Calculated properties

Crystal; Symmetry; Case; Method; Remark; Result
BiBO3(100); P2_1/c, no. 14; d_slab = 12.4 Å; PBEsol; -; electron affinity 2.26 eV
LiSr2Fe2N3; C2/c, no. 15; indium dopant on an iron site, 1 out of 8; B3LYP; -; "computed widest gap near the Fermi level 1.538 eV; computed gap between filled and empty levels 1.538 eV; net spin moment of the cell 3 μB; largest spin moment on one atom 3.052 μB"
Y2GeAs(001); Cmcm, no. 63; d_slab = 6.0 Å; PBEsol; -; surface energy 1.40 J/m2
La4ZnAl2; R-3m, no. 166; -; PBEsol; -; "density of states within about 0.2 eV of the Fermi level 0.989 states/eV per atom; shear modulus (Hill average) 15.83 GPa; Young's modulus (Hill average) 42.23 GPa; elastic constant C11 69.61 GPa; elastic constant C12 40.18 GPa; elastic constant C13 20.21 GPa"
Al4PAs3(11-20); P3m1, no. 156; d_slab = 6.0 Å; WC; -; ionization energy 5.55 eV
MnAu14Ge; Amm2, no. 38; neutral manganese self-interstitial, 32 atoms/cell; HSE06; -; "density of states within about 0.4 eV of the Fermi level 0.254 states/eV per atom; spin polarisation near the Fermi level 0.77 %; net spin moment of the cell 13.48 μB; largest spin moment on one atom 4.483 μB"
SrB2S4; R-3, no. 148; phosphorus dopant on a sulfur site (2-fold site), 1 out of 24; PBEsol; -; substitution energy 2.42 eV
BaPb4Se5; Immm, no. 71; -; r2SCAN; -; formation energy -1.01 eV/atom
TiCu3; Pm-3m, no. 221; -; r2SCAN; -; volume 13.1 Å³/atom
Co3Ni5; P2/m, no. 10; neutral nickel vacancy (site 3 of 3), 32 atoms/cell; PBEsol; -; "density of states within about 0.4 eV of the Fermi level 1.195 states/eV per atom; spin polarisation near the Fermi level -65.94 %; net spin moment of the cell 32.48 μB; largest spin moment on one atom 1.774 μB"
LaZnSi; P6_3/mmc, no. 194; germanium dopant on a silicon site, 1 out of 12; HSE06; doubtful: it includes the strain energy of another functional's geometry; substitution energy -0.24 eV
CuZnAs(110); F-43m, no. 216; d_slab = 4.1 Å; r2SCAN; -; "mean distance to the nearest neighbour 2.416 Å; distance between the film's outermost nuclei 2.733 Å; shortest distance between two atoms 2.369 Å"
TiSbSe4; C2/m, no. 12; two-dimensional crystal, N = 3 layers; rVV10; -; work function 5.80 eV
La8Al2Ge(010); C2/m, no. 12; d_slab = 7.8 Å; LDA; -; work function 3.36 eV
Ga5AlP5Sb; Pmm2; -; LDA; -; formation energy -0.36 eV/atom
RbMgH2F; P4/mmm, no. 123; neutral hydrogen self-interstitial, 40 atoms/cell; HSE06; -; "computed widest gap near the Fermi level 3.835 eV; computed gap between filled and empty levels 0.000 eV"
Hf3MnN; Cmcm, no. 63; neutral hafnium vacancy (site 1 of 2), 30 atoms/cell; r²SCAN+rVV10; -; "spin polarisation near the Fermi level -18.30 %; net spin moment of the cell 14.85 μB; largest spin moment on one atom 3.427 μB"
ZrIrPdAl; F-43m, no. 216; -; PBEsol; -; formation energy -0.85 eV/atom
MgCdZnO3; C2/m; Ag substituting for Mg, 1 in 6; r2SCAN; -; "lattice constant a 14.19 Å; lattice constant b 3.073 Å; lattice constant c 6.223 Å; mean distance from the doped site to its 6 nearest neighbours 2.339 Å; change in volume per atom 2.034 %"
UNi2; P63/mmc; (10-10) surface, 4.2 Å film; r2SCAN; -; "density of states within about 0.2 eV of the Fermi level 1.252 states/eV per atom; spin polarisation near the Fermi level 43.64 %; largest spin moment on one atom 2.096 μB"
ScRh4Ga3; Pmmm; neutral Rh vacancy (next to 4 Ga and 4 Sc), 32-atom cell; PBEsol; -; density of states within about 0.4 eV of the Fermi level 0.352 states/eV per atom
TaNb2Ge6; C222, no. 21; -; HSE06; -; density of states within about 0.4 eV of the Fermi level 0.282 states/eV per atom
Gd2Ti2O7; Fd-3m, no. 227; hafnium dopant on a gadolinium site, 1 out of 8; SevenNet-l3i5 (machine-learned potential); -; substitution energy 0.42 eV
Ba2LaTaO6; C2/m, no. 12; arsenic dopant on an oxygen site (4-fold site), 1 out of 24; HLE16; -; computed gap between filled and empty levels 0.469 eV